Computed values

r²SCAN+rVV10//rev-vdW-DF2 predicts that the reaction Rh(EtCp)(chd)* + O* → Rh(EtCp)* + cyclo[CH(O)CHCH2CH2CHCH]* on Rh(211) (chd: 1,3-cyclohexadiene) (remark: this method puts whole depositions too far uphill; the slab's lower magnetic state isn't used) has a reaction energy (each species adsorbed separately) of -0.46 eV.
LAK on r²SCAN geometries predicts that an O atom (bonded to 2 Ga and 1 Zn; 3.31 Å from the defect) at interstitial H (charge +1; as a hydroxyl; nearest metals Zn at 2.4 Å, Zn at 2.5 Å, In at 2.6 Å, Ga at 2.6 Å and In at 2.7 Å) in amorphous In-Ga-Zn oxide (In:Ga:Zn = 1:3:2) (remark: such values missed their lab check; a learned potential made the glass) has a quadrupole coupling C_Q of ¹⁷O of 5.40 MHz.
DFT (r2SCAN) gives an O atom (bonded to 3 In and 1 Zn; 2.64 Å from the defect) at an O vacancy holding one H (charge +1; as H on metal; the missing O was bonded to 3 In; nearest metals In at 2.0 Å, In at 2.2 Å, In at 2.3 Å, Ga at 3.2 Å and Zn at 3.6 Å) in a-InGaZnO$_4$ (low density, 4.75 g/cc) (remark: not checked against measurements; a learned potential made the glass; without the cell's charged background, about 0.2 eV higher per unit of positive charge; with the core hole its sign may differ) an initial-state O 1s binding-energy shift (relative to its element's mean in the defect-free film) of 0.94 eV and an initial-state O 1s binding-energy shift (relative to the same atom without the defect) of 0.37 eV.
DFT (r2SCAN) predicts that a V_O filled by one H in amorphous In-Ga-O, In:Ga = 1:1 (charge -1, with H bonded to Ga at 1.67 Å, In at 2.03 Å, and 2.35 Å from the nearest O) (remark: a learned potential made the glass; this method's wavenumbers just missed their lab check) has a highest harmonic wavenumber of H of 1491 cm-1 and a Bader charge of H of -0.47 e.
scalar-relativistic PBE0 gives a two-atom system of uncharged K and Se in free space (lowest electronic state found, relative to the separate atoms) (remark: not checked against measurements) an interaction energy (1.1 Å apart) of 78.83 eV, an interaction energy (1.2 Å apart) of 51.94 eV, an interaction energy (1.3 Å apart) of 34.58 eV, an interaction energy (1.4 Å apart) of 23.42 eV, an interaction energy (1.5 Å apart) of 16.12 eV and an interaction energy (1.6 Å apart) of 11.00 eV.
ωB97M-V//PBE0-D3(BJ) predicts that the gas-phase reaction TeCl(OMe) → TeCl + OMe (remark: not checked against measurements; spin-orbit coupling is treated only roughly) has a bond dissociation enthalpy at 298 K of 209.8 kJ/mol, a Gibbs energy of reaction at 298 K and 1 bar of 167 kJ/mol, a Gibbs energy of reaction at 500 K and 1 bar of 137 kJ/mol and a Gibbs energy of reaction at 700 K and 1 bar of 108 kJ/mol.
LAK on r²SCAN geometries predicts that the O atom (of those within 4 Å) whose 1s level changes most at interstitial H (charge -1) in amorphous In-Zn oxide (In:Zn = 5:1) (remark: such values missed their lab check; a learned potential made the glass; some sites include a lasting rearrangement of the glass; most sites probably have a lower form) has a size of the quadrupole coupling C_Q of ¹⁷O (mean over 8 sites) of 2.94 MHz, a size of the quadrupole coupling C_Q of ¹⁷O (lowest of 8 sites) of 1.63 MHz, a size of the quadrupole coupling C_Q of ¹⁷O (highest of 8 sites) of 5.27 MHz, a scatter (1σ) of the size of the quadrupole coupling C_Q of ¹⁷O (over 8 sites) of 1.30 MHz, a size of the quadrupole coupling C_Q of ¹⁷O (mean over the 3 sites where it's bonded to 3 In) of 4.06 MHz and a size of the quadrupole coupling C_Q of ¹⁷O (mean over the 3 sites where it's bonded to 3 In and 1 Zn) of 2.46 MHz.
ωB97X-D3(BJ) predicts that gaseous CoF(CO) (name: carbonylfluorocobalt) has a zero-point energy of 0.268 eV, a lowest harmonic wavenumber of 91 cm-1 and a highest harmonic wavenumber of 2185 cm-1.
r²SCAN+rVV10 predicts that the reaction Si-Si + HF → Si-F + H-Si of one molecule with one Si-Si bond in a-Si:H with C_H = 10 at.% (simulation cell: H$_{12}$Si$_{108}$) (at one 2.49 Å bond picked for a low transition state, with the attacked Si bonded to 4 Si, and the leaving Si to 4 Si at angles of 82°, 111° and 132° to the bond) (remark: not checked against measurements; a learned potential made the glass; some cells of the glass have a lower form) has an energy of the molecule beside the bond before it reacts (relative to the free gas and the empty glass) of -0.22 eV.
PBE0-D3(BJ)//ωB97X-D3(BJ) predicts that the gas-phase dissociative ionization e⁻ + SiF3(OEt) → SiF3 + OEt⁺ (rearranged) + 2 e⁻ (remark: not checked against measurements) has a thermochemical threshold energy at 0 K of 11.48 eV.
HSE06-D3//r²SCAN+rVV10 gives NEt3 adsorbed on dried amorphous SiO2, with strained, exposed Si and 1.4 free OH per nm² (coverage 0.69 per nm², intact) (remark: the same calculation in r2SCAN+rVV10 missed its lab check; one small patch, and a learned potential made the glass; the surface is metastable, as it has a lower form) an adsorption energy (negative if bound) of -1.77 eV.
ωB97M-V//PBE0-D3(BJ) in PySCF gives the gas-phase reaction Al(CH3CH(CH2)CH3)2Cl → Al(CH3CH(CH2)CH3)(CH3)Cl + CH3CHCH2 (remark: not checked against measurements) a reaction enthalpy at 298 K of 80.7 kJ/mol.
ωB97X-D3(BJ) predicts that gaseous Mg(SH) (name: (sulfanyl)magnesium) has a Hirshfeld charge on the Mg atom of 0.34 e, a Hirshfeld charge on the sulfanyl ligand of -0.34 e, a Hirshfeld spin population on the Mg atom of 0.89 and a Hirshfeld spin population on the sulfanyl ligand of 0.11.
ωB97M-V//ωB97X-D3(BJ) gives gaseous Zr(CF3)Cl3 (name: trichloro(trifluoromethyl)zirconium) a F 2p share of the orbital emptied by vertical ionization of 39 %, a C 2p share of the orbital emptied by vertical ionization of 22 %, a Zr 4d share of the orbital emptied by vertical ionization of 16 %, a C 2s share of the orbital emptied by vertical ionization of 10 %, a Cl 3p share of the orbital emptied by vertical ionization of 4 % and a share of the orbital emptied by vertical ionization that lies outside the free atoms' occupied shells of 4 %.
DFT (LDA) gives wurtzite GaN with 33.3% Y on the cation sublattice ((0001) film at +1% biaxial strain, one quasi-random Ga32Y16N48 cell, single domain) (remark: not checked against measurements) a piezoelectric constant e33 of 2.17 C/m², a piezoelectric constant e31 of -0.67 C/m², a piezoelectric constant e15 of -0.31 C/m² and a piezoelectric constant e31,f of a clamped film of -1.91 C/m².
HSE06 (partly with r²SCAN force constants) + T-matrix predicts that the point defect $\mathrm{Cu_{i}}$ in cubic boron nitride (charge -1) (remark: not checked against measurements; the defect's scattering is probably a little low; a weak resonance can come from the cell's size; from a small supercell, whose images affect the defect strongly) has a resonant phonon-scattering frequency of 5.3 THz.